{"compound": "rorisite (CaFCl)", "method": "r2SCAN", "remark": "doubtful", "harmonic mean of the directional hole effective masses [m_0]": 7.057}
{"compound": "Pb2NH", "space_group": "R-3m", "method": "vdW-DF2", "bulk modulus B_0 [GPa]": 41}
{"compound": "AlB2-type ZrB2", "space_group": "P6/mmm", "system": "biaxially strained by +1% in the (10-10) plane", "method": "r2SCAN", "electron-phonon mass enhancement parameter λ": 0.131, "average distance an electron travels between collisions at 300 K [nm]": 44.34}
{"compound": "cubic Na2S", "system": "under an applied pressure of 8 GPa", "method": "GW (G0W0@PBE)", "theoretical smallest valence-to-conduction band gap at the same k-point [eV]": 5.025}